Computed values

Calculations on Co at the Zr position in Th3P4-type N₄Zr₃ (1 of 12 replaced) with WC (remark: doubtful: the moment doesn't fit the electron count, so bands are partly filled on this k-mesh) yield a calculated electronic gap between occupied and empty levels of 0.000 eV. With HISS+SOC, we obtain for K2NaSbO4 (space group I-4) an electron band mass of 0.50 m_0. Calculations on Ag₂CaN₂Rh₂Sr₃ (space group Fmmm) with GGA-PBEsol yield a bulk elastic modulus of 74 GPa. With vdW-DF2, we obtain for the (110) surface of NbCo2Cu (space group Fm-3m) (10.2 Å film) a density of electronic states g(E) within roughly 0.2 eV on either side of the Fermi level of 0.771 states/eV per atom. With MACE-MPA-0 (machine-learned potential), we obtain for the (001) surface of RhNbO4 (space group P2/c) (10.2 Å film) a surface energy γ of 1.0 J/m². Calculations on Er at the Sc position in AgSc₂Si₂ (space group P4/mbm) (1 of 12 replaced) with r²SCAN (remark: doubtful: it includes the strain energy of another functional's geometry) yield a substitutional energy of -0.5 eV. With r2SCAN+rVV10, we obtain for Cr₂W (space group P6₃/mmc) a volume of 13 Å³ per atom. With rev-vdW-DF2, we obtain for AuSn₂Zr₆ (space group P31m) a density of electronic states g(E) within roughly 0.4 eV on either side of the Fermi level of 1.013 states/eV per atom. Calculations on AlB2-type BaGa2 (space group P6/mmm) with HISS+SOC yield a volume of 29 Å³ per atom. With rVV10, we obtain for Cl₆IrNaRb₂ (space group P3̄m1) a calculated minimum direct energy gap of 2.084 eV. Calculations on V substituting for Ge in Ti4Co7Ge6 (space group Im-3m) (1 in 12) with PET-OMAD-S (machine-learned potential) yield a substitutional energy of 1.2 eV. With HSE, we obtain for a neutral Kr interstitial in Sc6In2N (space group Fm-3m) (36-atom cell, from the pure elements) (remark: doubtful: it includes the strain energy of another functional's geometry) an energy of formation of 6.3 eV. With vdW-DF3-opt2, we obtain for I at the Se position (3-fold site) in a sheet of HfSe₃ (1 of 48 replaced) a calculated largest eigenvalue gap in the neighborhood of the Fermi level of 0.318 eV and a calculated electronic gap between occupied and empty levels of 0.000 eV. With HISS, we obtain for a freestanding sheet of BiTe₂ (space group C2/m) (1-layer-thick film) an electron band mass of 0.19 m_0. With GGA-PBEsol, we obtain for the (010) Au₃BiSn₂ surface (space group P2₁/m) (4.2 Å thick) a work function φ of 4.3 eV. With MS-B86bl, we obtain for Mo at the Sb position (site 4 of 4) in Sb₄Te₃ (space group C2/m) (1 of 24 replaced) a total magnetization of the cell of 2.99 μB and a maximum site-projected spin moment of 2.246 μB. Calculations on FeO₆OsSr (space group P312) with r²SCAN (remark: doubtful: the cell isn't fully relaxed) yield a volume of 13 Å³ per atom. Calculations on the (010) Al₃As₂P surface (space group Imm2) (17.9 Å thick) with GGA-PBEsol yield a valence band maximum below the vacuum level of 5.4 eV. Calculations on Al₂Ga₄PSb₅ (space group P3m1) with sX-LDA yield a calculated electronic gap between occupied and empty levels of 0.086 eV. With HSE, we obtain for a neutral vacancy on the Bi sublattice in AgBiSe₃Sr (space group P2₁/m) (24-atom supercell) a calculated largest eigenvalue gap in the neighborhood of the Fermi level of 1.963 eV and a calculated electronic gap between occupied and empty levels of 0.000 eV. With r2SCAN+SOC, we obtain for Sc5Ru4Rh (space group P4/mmm) a calculated electronic band gap of 0.0 eV. Calculations on a thin film exposing the (101̄0) face of Co₃FeSc₂ (slab thickness of about 8 Å, indexed in the ordered cell, Sc atoms nearest the surface replaced with Zr) with HSE yield a calculated electronic band gap of 0.0 eV. With HSE, we obtain for the (100) Ag₃Au₂Zn₆ surface (space group C2/m) (12.5 Å thick) a density of electronic states g(E) within roughly 0.2 eV on either side of the Fermi level of 0.344 states/eV per atom. Calculations on the (110) CuNi₂Sb surface (space group Fm3̄m) (10.4 Å thick) with r²SCAN yield a surface energy γ of 1.1 J/m².